First-principles data

According to DFT-PBEsol, Al replacing Si at the (110) twin boundary in NiSi with the MnP structure (one solute per 0.68 nm² of boundary area) (remark: not checked against measurements) has an impurity segregation energy at the most favourable site with respect to a substitutional lattice site in bulk NiSi (negative = exothermic) of -0.29 eV.